| Formula | System | Theory | Remark | Result |
|---|---|---|---|---|
| hydroxylated β-Ga$_{2}$O$_{3}$ substrate, (010) face, OH site density 5.8 nm^-2 (terminal) and 5.8 nm^-2 (bridging) | reaction O-GaEt2* + O3 → O-GaEt(CH2CH2-OOOH)* (oxidant's insertion; following O-H* + GaEt3 → O-GaEt2* + C2H6; the grafted Ga is bonded to one O and one OH of the surface), 1.37 nm² cell | transition-state theory on RPBE//r²SCAN+rVV10 | not checked against measurements; a higher saddle may lie on the way; a lower path may exist; an electron probably moves on adsorption; its electronic state is in doubt; one determinant describes ozone poorly; the surface has already gained unpaired spins | log10 k$_{ads}$→TS (k in s⁻¹) at 100 °C 3.6; log10 k$_{ads}$→TS (k in s⁻¹) at 200 °C 5.5; log10 k$_{ads}$→TS (k in s⁻¹) at 300 °C 6.7; log10 k$_{ads}$→TS (k in s⁻¹) at 400 °C 7.6 |
| gas-phase ligand-exchange reaction Ti(N(CH$_{3}$)$_{2}$)4 + SiH$_{2}$Cl$_{2}$ → TiH(N(CH$_{3}$)$_{2}$)3 + SiHCl$_{2}$N(CH$_{3}$)$_{2}$ | - | ωB97X-D3(BJ) | - | newly formed Ti–H bond distance in product 1 1.73 Å; BO_Mayer(Ti–H) of the new bond in product 1 0.92; q_Ti (Hirshfeld, product 1) 0.43 e; d(Si–N) of the new bond in the second product 1.69 Å; MBO(Si–N) for the new bond in the second product 1.24; q$_{Hirshfeld}$(Si) in product 2 0.37 e |